Simulation summary

Formula  Space group  Case  Functional  Result
α-Ti  -  -1.5% biaxial strain in the (0001) plane  GFN1-xTB (tight binding)  energy relative to the unstrained structure 5.825 meV/atom; average in-plane stress (tensile positive) -4.210 GPa
YGaN2  P3m1  -1% biaxial strain in the (0001) plane  DFT-PBE  energy relative to the unstrained structure 1.565 meV/atom; average in-plane stress (tensile positive) -1.614 GPa
ordered Sn$_{0.5}$Si$_{0.5}$O$_{2}$  I$\bar{4}$  -2.4% uniaxial strain along [001]  DFT-PBEsol  energy relative to the unstrained structure 0.796 meV/atom; uniaxial stress (+ tensile, − compressive) -0.488 GPa
B$_{2}$NAs  P$\bar{4}$m2  +1% biaxial strain in the (100) plane  GFN1-xTB (tight binding)  energy relative to the unstrained structure 3.144 meV/atom; average in-plane stress (tensile positive) 5.169 GPa
antifluorite Mg$_{2}$Si  -  +3% uniaxial strain along [001], other dimensions held  WC  energy relative to the unstrained structure 7.187 meV/atom; uniaxial stress (+ tensile, − compressive) 3.498 GPa
w-BN  P63mc  +1% biaxial strain in the (10-10) plane  non-SCC DFTB (tight binding)  energy relative to the unstrained structure 2.768 meV/atom; average in-plane stress (tensile positive) 6.785 GPa
MgCdS2  P3m1  +1.5% uniaxial strain along [0001]  PET-OMAD-S+D3(BJ) (machine-learned potential)  energy relative to the unstrained structure 0.944 meV/atom; uniaxial stress (+ tensile, − compressive) 0.903 GPa
BeZn2S2Se  P3m1  +1.5% biaxial strain in the (0001) plane  PBEsol+U  energy relative to the unstrained structure 3.227 meV/atom; average in-plane stress (tensile positive) 2.140 GPa
alpha-GeTe  -  +2% biaxial strain in the (0001) plane, other dimensions held  DFT-PBEsol  energy relative to the unstrained structure 7.843 meV/atom; average in-plane stress (tensile positive) 2.270 GPa
marcasite-type FeSe2  Pnnm  -2% uniaxial strain along [001]  PET-OMat-S (machine-learned potential)  energy relative to the unstrained structure 4.414 meV/atom; uniaxial stress (+ tensile, − compressive) -4.253 GPa
rutile SnO2  P42/mnm  -3% biaxial strain in the (001) plane  rigid-ion Morse (force field)  energy relative to the unstrained structure 28.93 meV/atom; average in-plane stress (tensile positive) -13.43 GPa
rock salt NaBr  -  +2% uniaxial strain along [001], other dimensions held  DFT-r2SCAN  energy relative to the unstrained structure 1.365 meV/atom; uniaxial stress (+ tensile, − compressive) 0.949 GPa